Ge6PbSn [Pm], under biaxial strain of -1% in the (100) plane by DFT (PBE) (remark: doubtful: the k-mesh, or the interpolation on it, may be too coarse) -> electronic DOS in a window of about ±0.2 eV centered on the Fermi energy 0.101 states/eV per atom
Al4BiSb3 [Pmm2] by MACE-MPA-0 (machine-learned potential) (remark: without LO-TO splitting) -> top zone-centre optical mode 284 cm⁻¹
Fe5Ge2Hg3 [Cmcm] by DFT (PBE) -> largest local spin magnetic moment μ_spin 2.460 Bohr magnetons
C7Mo2W5 [Cm] by r2SCAN meta-GGA -> electronic DOS in a window of about ±0.4 eV centered on the Fermi energy 0.158 states/eV per atom
BiIn2Sb [P21/m], under biaxial strain of +0.8% in the (001) plane by DFT (PBE) (remark: doubtful) -> strain-induced change in total energy 0.521 meV atom⁻¹
ordered Sn0.5Ge0.5O [P4/nmm], biaxially strained by +4.5% in the (001) plane, cell otherwise fixed by r2SCAN+rVV10 (remark: without LO-TO splitting) -> top zone-centre optical mode 509 cm⁻¹
BKMo2O8 [P-3m1], P = 1.5 GPa by DFT (PBEsol) -> calculated minimum direct band gap 3.464 eV
NbO6Sr2Ti [P4/mmm], uniaxial [001] strain of -1.6% by PET-MAD-S 1.6 (machine-learned potential) -> volume 12.5 Å³ per atom